Calculated properties

yttrium aluminum garnet (YAG), Ni_Al defect, at the 16a Wyckoff position with 6 O nearest neighbours, average distance 1.92 Å by r2SCAN with HSE06 band edges (remark: this method missed its lab check) => upper limit of the stable charge-state range 1 e, lowest stable defect charge state -1 e
HZO (HfZrO4) (No. 2), B_Zr defect, alloy with an ordered atomic arrangement by HSE (remark: not checked against measurements) => upper limit of the stable charge-state range 3 e, lowest stable defect charge state -1 e
zinc oxide (ZnO), K_i defect by HSE (remark: a lower state may be missing; this method missed its lab check) => upper limit of the stable charge-state range 1 e, lowest stable defect charge state 0.00 e
aluminum arsenide (AlAs), Ru_Al defect by r2SCAN with HSE06 band edges => upper limit of the stable charge-state range 1 e, lowest stable defect charge state -1 e
cubic BAs (F-43m), interstitial Na by HSE (remark: a lower state may be missing; this method missed its lab check) => upper limit of the stable charge-state range 1 e, lowest stable defect charge state 0.00 e
γ-InSe (R3m), N on Se's site, on the 3a site with 3 In neighbours at a mean 2.65 Å by r2SCAN+rVV10 with HSE06 band edges (remark: this method missed its lab check) => upper limit of the stable charge-state range 0.00 e, lowest stable defect charge state -1 e
indium gallium zinc oxide (ZnInGaO4) (No. 160), Sb_Zn defect by DD-RSH-CAM (remark: a further charge may be stable) => upper limit of the stable charge-state range 3 e, lowest stable defect charge state 0.00 e
2H-molybdenum disulphide, As_Mo defect by DD-RSH-CAM (remark: this method missed its lab check) => upper limit of the stable charge-state range 0.00 e